Formula; Space group; Case; Method; Remark; Result
Au3Ag2In; P-6m2; -; HSE; -; density of states N(E) averaged over approximately E_F ± 0.2 eV 0.261 states/eV per atom
WCr; -; (001) slab, ca. 12 Å thick, outermost tungsten exchanged for vanadium; LDA; -; "density of states N(E) averaged over approximately E_F ± 0.2 eV 1.126 states/eV per atom; spin polarization ratio near the Fermi energy 17.65 %; max. atomic spin moment m_s 1.015 μ_B"
ZrCuAl; P-62m; -; HSE; -; density of states N(E) averaged over approximately E_F ± 0.2 eV 0.271 states/eV per atom
HfPtSi2; Pmn21; (010) face, slab thickness = 11.4 Å; r²SCAN; doubtful; density of states N(E) averaged over approximately E_F ± 0.2 eV 0.293 states/eV per atom
Sc2RuSn; P4/mmm; (110) surface, 6.8 Å film; vdW-DF-cx; doubtful; density of states N(E) averaged over approximately E_F ± 0.2 eV 0.789 states/eV per atom
Rh2Co; -; (0001) slab, approx. thickness: 13 Å, orientation: {111} (parent cubic basis), substitution: Ag for outermost Rh; HSE12s; -; "density of states N(E) averaged over approximately E_F ± 0.2 eV 0.379 states/eV per atom; spin polarization ratio near the Fermi energy -19.27 %; max. atomic spin moment m_s 2.400 μ_B"
NiHfAs2; P4/nmm; -; r2SCAN-L; -; density of states N(E) averaged over approximately E_F ± 0.2 eV 0.518 states/eV per atom
titanium trialuminide (TiAl3); -; (111) slab, film thickness ~11 Å; HSE; -; density of states N(E) averaged over approximately E_F ± 0.2 eV 0.249 states/eV per atom
Sc3Zn2In; P4/mmm; -; r2SCAN+SOC; -; density of states N(E) averaged over approximately E_F ± 0.2 eV 0.660 states/eV per atom
Sc2Rh6B; Fm-3m; (111) face, slab thickness = 13.7 Å; r²SCAN; -; density of states N(E) averaged over approximately E_F ± 0.2 eV 0.822 states/eV per atom
InAuCuBi; P3m1; (11-20) face, slab thickness = 6.5 Å; MS-PBEl; -; density of states N(E) averaged over approximately E_F ± 0.2 eV 0.518 states/eV per atom
Cu4Al; P-3m1; -; GGA-PBEsol; -; density of states N(E) averaged over approximately E_F ± 0.2 eV 0.325 states/eV per atom
Ag3Zn3Ga2; C2/m; (010) face, slab thickness = 6.8 Å; GGA-PBEsol; -; density of states N(E) averaged over approximately E_F ± 0.2 eV 0.274 states/eV per atom
V8Au; I4/mmm; (100) surface, 4.4 Å film; GGA-PBEsol; -; density of states N(E) averaged over approximately E_F ± 0.2 eV 1.344 states/eV per atom
Nb3Au2; I4/mmm; (110) face, slab thickness = 7.2 Å; vdW-DF2; -; density of states N(E) averaged over approximately E_F ± 0.2 eV 0.844 states/eV per atom
Pd6Zn2B; Fm-3m; (111) face, slab thickness = 9.1 Å; r²SCAN; doubtful; density of states N(E) averaged over approximately E_F ± 0.2 eV 0.233 states/eV per atom
Pd2AsTe; P-6m2; (11-20) surface, 9.9 Å film; r2SCAN+SOC; doubtful; density of states N(E) averaged over approximately E_F ± 0.2 eV 0.501 states/eV per atom
Zr3Ga3Al; -; (100) film, about 10 Å thick (on the ordered crystal's own axes), with Ge for the outermost Al; r²SCAN; -; density of states N(E) averaged over approximately E_F ± 0.2 eV 0.386 states/eV per atom
Ca2PtP; Amm2; -; LDA; -; "density of states N(E) averaged over approximately E_F ± 0.2 eV 0.600 states/eV per atom; mean Fermi velocity ⟨v_F⟩ 2.871 10⁵ m/s"
Pd5Se; C2/m; (010) face, slab thickness = 6.5 Å; GGA-PBEsol; -; density of states N(E) averaged over approximately E_F ± 0.2 eV 0.891 states/eV per atom
BaAg2Bi2; P4/nmm; (100) face, slab thickness = 7.4 Å; optB88-vdW; -; density of states N(E) averaged over approximately E_F ± 0.2 eV 0.500 states/eV per atom
Y2Hf2N3; C2/m; (001) face, slab thickness = 5.5 Å; EV93; -; density of states N(E) averaged over approximately E_F ± 0.2 eV 0.756 states/eV per atom
Nb2Fe; I4/mmm; (100) face, slab thickness = 7.8 Å; r2SCAN+rVV10; -; "density of states N(E) averaged over approximately E_F ± 0.2 eV 0.982 states/eV per atom; spin polarization ratio near the Fermi energy 8.94 %; max. atomic spin moment m_s 2.886 μ_B"
SrMgAu2Ga2; P-3m1; (10-10) face, slab thickness = 7.7 Å; GGA-PBEsol; doubtful; density of states N(E) averaged over approximately E_F ± 0.2 eV 0.595 states/eV per atom
Sc5Pd4Au; P4/mmm; (101) surface, 12.8 Å film; GGA-PBEsol; -; density of states N(E) averaged over approximately E_F ± 0.2 eV 0.744 states/eV per atom
Sr3Mg2; P4/mmm; (101) face, slab thickness = 12.3 Å; r²SCAN; doubtful; density of states N(E) averaged over approximately E_F ± 0.2 eV 0.923 states/eV per atom
La6NO5; C2/m; (010) surface, 5.4 Å film; r²SCAN; -; density of states N(E) averaged over approximately E_F ± 0.2 eV 0.801 states/eV per atom
CaY2Pd; P4/mmm; (110) face, slab thickness = 10.0 Å; GGA-PBEsol; doubtful; density of states N(E) averaged over approximately E_F ± 0.2 eV 1.062 states/eV per atom
HfAu5; C2/m; (100) face, slab thickness = 17.6 Å; r2SCAN+SOC; doubtful; density of states N(E) averaged over approximately E_F ± 0.2 eV 0.401 states/eV per atom
Fe5Ga; Cmmm; -; OFR2; -; "density of states N(E) averaged over approximately E_F ± 0.2 eV 0.690 states/eV per atom; spin polarization ratio near the Fermi energy -27.77 %; max. atomic spin moment m_s 2.497 μ_B"
Co5Pt6Cu; -; (010) film, about 11 Å thick ({110} on the underlying tetragonal axes), with Fe for the outermost Co; GGA-PBEsol; -; "density of states N(E) averaged over approximately E_F ± 0.2 eV 1.020 states/eV per atom; spin polarization ratio near the Fermi energy -59.10 %; max. atomic spin moment m_s 3.221 μ_B"
Sr3In4Al2; C2/m; -; HISS; -; density of states N(E) averaged over approximately E_F ± 0.2 eV 0.314 states/eV per atom